PBEsol (partly with r²SCAN force constants) + T-matrix and Boltzmann transport run on rhombohedral GaInO4Zn (#160), Mg_i, modeled as ordered, net charge +2 per defect, ignoring phonon scattering by free carriers, mean over all directions (remark: the same calculation in r2SCAN missed its lab check on dopants that give free carriers; the defect's scattering is probably a little low; the real, disordered material conducts heat much less well) finished: threshold defect concentration (lowering the lattice thermal conductivity at 300 K by 10%) = 3e+19 cm⁻³, threshold defect concentration (lowering the lattice thermal conductivity at 300 K by 50%) = 7.1e+20 cm⁻³
HSE06 (partly with r²SCAN force constants) + T-matrix and Boltzmann transport run on alpha-GaN, Cu_Ga, charge q = 0, 2S = 2, direction-averaged (remark: the same calculation in r2SCAN missed its lab check; leaves out scattering by the defect's spin or reorientation; rough, as its electronic state depends on the k-points) finished: threshold defect concentration (lowering the lattice thermal conductivity at 300 K by 10%) = 6.4e+18 cm⁻³, threshold defect concentration (lowering the lattice thermal conductivity at 300 K by 50%) = 7.9e+19 cm⁻³
r²SCAN + T-matrix and Boltzmann transport run on β-Ga2O3 (#12), K_Ga, defect of charge -2 on the octahedral gallium site, ignoring scattering by free electrons and holes, mean over crystal directions (remark: this method missed its lab check on dopants that give free carriers; the defect's scattering is probably a little low) finished: threshold defect concentration (lowering the lattice thermal conductivity at 300 K by 10%) = 3.1e+19 cm⁻³, threshold defect concentration (lowering the lattice thermal conductivity at 300 K by 50%) = 5.1e+20 cm⁻³
r²SCAN + T-matrix and Boltzmann transport run on α-Al2O3 (#167), S_O, S relaxed into a vacancy–S_i-like complex with q = +4, phonon–electron scattering omitted, directional avg. (remark: this method missed its lab check on dopants that give free carriers; the defect's scattering is probably a little low) finished: threshold defect concentration (lowering the lattice thermal conductivity at 300 K by 10%) = 1.3e+19 cm⁻³, threshold defect concentration (lowering the lattice thermal conductivity at 300 K by 50%) = 1.9e+20 cm⁻³
HSE06 (partly with r²SCAN force constants) + T-matrix and Boltzmann transport run on zinc-blende GaAs (F-43m), interstitial Cl, charge +1, no free-carrier scattering (remark: the same calculation in r2SCAN missed its lab check on dopants that give free carriers; the defect's scattering is probably a little low; from a small supercell, whose images affect the defect strongly; rough, as an atom is too loosely held to be harmonic) finished: threshold defect concentration (lowering the lattice thermal conductivity at 300 K by 10%) = 7e+18 cm⁻³, threshold defect concentration (lowering the lattice thermal conductivity at 300 K by 50%) = 1.2e+20 cm⁻³
r²SCAN + T-matrix and Boltzmann transport run on zinc-blende ZnSe (F-43m), interstitial H, charge +1, no free-carrier scattering (remark: this method missed its lab check on dopants that give free carriers; the defect's scattering is probably a little low; rough, as an atom is too loosely held to be harmonic) finished: threshold defect concentration (lowering the lattice thermal conductivity at 300 K by 10%) = 1.1e+19 cm⁻³, threshold defect concentration (lowering the lattice thermal conductivity at 300 K by 50%) = 1.7e+20 cm⁻³
HSE06 (partly with r²SCAN force constants) + T-matrix and Boltzmann transport run on diamond (C), Cr_C, q = -1, S = 1/2, no scattering by free electrons or holes (remark: the same calculation in r2SCAN missed its lab check on dopants that give free carriers; leaves out scattering by the defect's spin or reorientation; rough, as its electronic state depends on the k-points) finished: threshold defect concentration (lowering the lattice thermal conductivity at 300 K by 10%) = 1.4e+18 cm⁻³, threshold defect concentration (lowering the lattice thermal conductivity at 300 K by 50%) = 2.1e+19 cm⁻³
HSE06 (partly with r²SCAN force constants) + T-matrix and Boltzmann transport run on zincblende Ge0.5Si0.5, Cr_i, ordered configuration, +1 charge state, 5 unpaired spins, carrier scattering excluded (remark: the same calculation in r2SCAN missed its lab check on dopants that give free carriers; leaves out scattering by the defect's spin or reorientation; the real, disordered material conducts heat much less well) finished: threshold defect concentration (lowering the lattice thermal conductivity at 300 K by 10%) = 6.4e+18 cm⁻³, threshold defect concentration (lowering the lattice thermal conductivity at 300 K by 50%) = 9.8e+19 cm⁻³
r²SCAN + T-matrix and Boltzmann transport run on rutile O2Sn, Mg_i, defects of charge +2, no scattering by free electrons or holes, mean over crystal directions (remark: this method missed its lab check on dopants that give free carriers; the defect's scattering is probably a little low) finished: threshold defect concentration (lowering the lattice thermal conductivity at 300 K by 10%) = 1.9e+19 cm⁻³, threshold defect concentration (lowering the lattice thermal conductivity at 300 K by 50%) = 2.8e+20 cm⁻³
r²SCAN + T-matrix and Boltzmann transport run on BN (F-43m), interstitial Mo, neutral (remark: this method missed its lab check) finished: threshold defect concentration (lowering the lattice thermal conductivity at 300 K by 10%) = 1.2e+18 cm⁻³, threshold defect concentration (lowering the lattice thermal conductivity at 300 K by 50%) = 1.7e+19 cm⁻³